Simulation summary

When the (001) monoclinic Tl2CS3 surface in C2/c, #15 is calculated with r²SCAN+rVV10, the surface energy is 0.37 J/m2.

We ran r2SCAN on the (101) orthorhombic FeNiP surface in Pnma, #62 and found that its surface energy is 1.62 J/m2.